Calculated properties

compound  symmetry  method  remark  result
tetragonal SrZnF₄(112)/tetragonal tellurium dioxide (110) interface  -  r²SCAN+rVV10 with HSE06 band edges  -  valence band offset of SrZnF₄ with respect to TeO₂ -3.00 eV; conduction band offset of SrZnF₄ with respect to TeO₂ 0.529 eV
Ge₀.₈₄₃₇₅Si₀.₁₅₆₂₅/Ge₀.₆₂₅Si₀.₃₇₅ heterojunction, pseudomorphic on Si₀.₂₅Ge₀.₇₅(001)  -  HSE06 + SOC  -  conduction band offset of Ge0.625Si0.375 with respect to Ge0.84375Si0.15625 -0.205 eV; valence band offset of Ge0.84375Si0.15625 with respect to Ge0.625Si0.375 0.175 eV; computed energy gap of Ge0.84375Si0.15625 0.899 eV; computed energy gap of Ge0.625Si0.375 0.869 eV
monoclinic Co₂Al₉(001) on top of tetragonal tin(IV) fluoride (001)  -  r²SCAN+rVV10 with HSE06 band edges  this method failed a lab check: a barrier's change between two metals on one substrate  barrier height ΦBn -0.118 eV; barrier height ΦBp 5.66 eV
AcGa₅HfLa₄O₁₈Sr  P3, no. 143  DFT (r2SCAN)  -  E_form -3.1 eV atom⁻¹
AlPt on amorphous HfSiO4  -  DFT (r2SCAN)  a learned potential made the glass  work function of the separated electrode 4.48 eV; work of separation with slabs frozen at the interface geometry 1.30 J/m²
YNi2Si2  I4/mmm  DFT (r2SCAN)  -  incompressibility 146 GPa
ML bismuth telluride supported on tungsten(111)  -  r²SCAN+rVV10 with HSE06 band edges  the sheet didn't stay whole; this method failed a lab check: a barrier's change between two contacts, against spectra  barrier height ΦBp 1.39 eV
P-43m Cu3TaS4(110) on Pnma NdGaO3(100)  -  r²SCAN+rVV10  -  ideal work of separation 1.32 J/m²; smallest cross-interface atomic separation 1.96 Å; interface dipole potential -0.0474 eV
P3221 SiO2(10-10) on P2/c NiWO4(120)  -  r²SCAN+rVV10 with HSE06 band edges  -  valence band offset of SiO₂ with respect to NiWO₄ -1.23 eV; conduction band offset of SiO₂ with respect to NiWO₄ 2.74 eV
Mg₃NP  Pm3̄m, no. 221  DFT (r2SCAN)  -  E_form -0.9 eV atom⁻¹
Fm-3m CaF2(110) on P42/mnm ZnF2(110)  -  r²SCAN+rVV10 with HSE06 band edges  -  valence band offset of CaF₂ with respect to ZnF₂ -0.517 eV; conduction band offset of CaF₂ with respect to ZnF₂ 2.82 eV
orthorhombic Sr₂Sn(001) on a cubic gallium phosphide (100) substrate  -  r²SCAN+rVV10  -  ideal work of separation 1.24 J/m²; smallest cross-interface atomic separation 2.57 Å; interface dipole potential -1.62 eV
cubic potassium chloride (100)/cubic strontium selenide (100) interface, fit 2  -  r²SCAN+rVV10 with HSE06 band edges  -  valence band offset of KCl with respect to SrSe -2.48 eV; conduction band offset of KCl with respect to SrSe 1.17 eV
tetragonal chromium dioxide (100) on a cubic indium monotelluride (100) substrate  -  r²SCAN+rVV10  -  ideal work of separation 1.31 J/m²; smallest cross-interface atomic separation 2.09 Å; CPD 2.06 eV
monoclinic HgCdO₂(111̄)/triclinic calcium pyrovanadate (001) interface  -  r²SCAN+rVV10 with HSE06 band edges  -  valence band offset of HgCdO₂ with respect to Ca₂V₂O₇ 0.989 eV; conduction band offset of HgCdO₂ with respect to Ca₂V₂O₇ -1.67 eV
Pm-3m NiAl(110) on R-3m BaTiF6(11-20)  -  r²SCAN+rVV10  this method failed a lab check: work of separation  ideal work of separation 0.437 J/m²
hexagonal holmium(101̄0) on a hexagonal aluminum nitride (112̄0) substrate, fit 4  -  r²SCAN+rVV10  -  smallest cross-interface atomic separation 2.29 Å; interface dipole potential -0.00862 eV
ML α-In₂Se₃ (octahedral indium down) supported on titanium disulfide  -  r²SCAN+rVV10 with HSE06 band edges  this method failed a lab check: a barrier's change between two contacts, against spectra  barrier height ΦBn 0.475 eV; barrier height ΦBp 1.06 eV
cubic gallium nitride (110) on a cubic SiGe(110) substrate  -  r²SCAN+rVV10  -  ideal work of separation 2.36 J/m²; smallest cross-interface atomic separation 1.78 Å; interface dipole potential -0.713 eV
cubic calcium sulfide (100) on a monoclinic zirconium molybdate (001) substrate  -  r²SCAN+rVV10  -  ideal work of separation 0.648 J/m²; smallest cross-interface atomic separation 2.26 Å; interface dipole potential -0.851 eV
rhombohedral PdCoO₂(011̄5) on an orthorhombic platinum dioxide (110) substrate  -  r²SCAN+rVV10  -  smallest cross-interface atomic separation 1.95 Å; interface dipole potential -2.98 eV
P6/mmm LaZn5(10-10) on Fd-3m Ge(100), fit 2  -  r²SCAN+rVV10 with HSE06 band edges  this method failed a lab check: a barrier's change between two metals on one substrate  barrier height ΦBn 0.633 eV; barrier height ΦBp 0.0383 eV
orthorhombic lanthanum indate (001) on a cubic barium stannate (110) substrate, fit 2  -  r²SCAN+rVV10  -  ideal work of separation 2.96 J/m²; smallest cross-interface atomic separation 2.07 Å; interface dipole potential -0.314 eV
LiB13C2  Imma  rev-vdW-DF2  -  volume per atom 8 Å³/atom